Simulation summary

Within GGA-PBEsol, KHTe (space group P21/m) is found to have a volume of 29 Å³ per atom.

Within r²SCAN, ordered Hf1.5Ti0.5CGe (space group P3m1) (remark: doubtful) is found to have a density of states within about 0.2 eV of the Fermi level of 0.347 states/eV per atom.

Mo2SiGe3 (space group Amm2) was studied in r²SCAN, where its formation energy equals -0.2 eV per atom.

Mg2CdZnO4 (space group P-4m2) (+3% biaxial strain in the (001) plane) was studied in r²SCAN, where its computed band gap equals 1.8 eV.

Sn4SrY (space group I-4m2) was studied in DFT-LDA, where its formation energy equals -0.4 eV per atom.

Within TM, BP (space group P-6m2) is found to have a density of states within about 0.2 eV of the Fermi level of 0.300 states/eV per atom, a mean Fermi velocity of 14.59 10⁵ m/s and an energy relative to the zinc blende structure of 1208 meV/atom.

InLaLi2O4 (space group P-3m1) was studied in GGA-PBEsol, where its elastic constant C11 equals 135.0 GPa, its elastic constant C12 equals 74.62 GPa, its elastic constant C13 equals 52.78 GPa, its elastic constant C33 equals 195.8 GPa and its elastic constant C44 equals -1.92 GPa.

Within HSE, B3GaO12Sc4 (space group P-1) is found to have a computed band gap of 5.2 eV.

Br3Cu (space group R-3m) was studied in r²SCAN, where its volume equals 26 Å³ per atom.

HfNSc (space group P-6m2) was studied in HSE, where its formation energy equals -1.3 eV per atom.

Within HSE, Pd2V (space group Immm) (uniaxial strain ∥ [001]: -0.8%) (remark: without LO-TO splitting) is found to have a highest zone-center phonon of 231 cm⁻¹.

As8Ga9N (space group P31m) was studied in DFT-LDA (remark: doubtful: it includes the strain energy of another functional's geometry), where its formation energy equals -0.3 eV per atom.